| crystal | system | method | remark | result |
|---|---|---|---|---|
| V_N near the interfaces of Si3N4 on polar-terminated GaN | 0.8 Å deep in GaN from interface 2, the N-polar (000-1) face of GaN in contact with Si3N4, coordinated by 3 Ga and 1 Si | HSE06 | one site in one model; not converged with the cell's size; this method missed its lab check | transition level above valence band of GaN (+1/-1) 2.33 eV; transition level below conduction band of GaN (+1/-1) 0.88 eV; transition level above valence band of amorphous Si3N4 (+1/-1) 2.05 eV; transition level below conduction band of amorphous Si3N4 (+1/-1) 2.39 eV; transition level above valence band of GaN (-1/-2) 3.14 eV; transition level below conduction band of GaN (-1/-2) 0.07 eV |
| vacancy on the Ga site near the interface of HfO2 and GaN (0001) | depth 3.5 Å in GaN, interface 1 = Ga-polar (0001) GaN meeting HfO2, 4 N nearest neighbours | TASK | one site in one model; the same calculation in HSE06 missed its lab check | transition level above valence band of GaN (-2/-3) 1.49 eV |
| oxygen vacancy with an added hydrogen atom near the interface of SiO2 deposited on GaN(1-100) | within non-crystalline SiO2, 0.7 Å from interface no. 1 | TASK | one site in one model; one charge is only metastable; the passivant doesn't stay bonded at the defect; the same calculation in HSE06 missed its lab check | transition level above valence band of GaN (+3/+1) -0.09 eV |
| Si on Ga's site with added H near the interface of Al2O3 on GaN(0001) | 3.5 Å inside GaN from interface 1, Al2O3/GaN on the (0001) Ga face | r2SCAN | one site in one model; a metastable level in HSE06; the passivant doesn't stay bonded at the defect; the same calculation in HSE06 missed its lab check | transition level above valence band of GaN (+1/0) 0.86 eV |
| V_O near the Al2SiO5/GaN(0001) interface | GaN(0001) Ga-face/amorphous Al2SiO5, interface 1, 3.3 Å into the Al2SiO5, site with 2 Al + 1 Si nearest neighbours | TASK | one site in one model; one charge is only metastable; includes a wider rearrangement of the stack; not converged with the cell's size; a lower structure may be missing; the same calculation in HSE06 missed its lab check | transition level above valence band of GaN (+2/+1) 4.33 eV |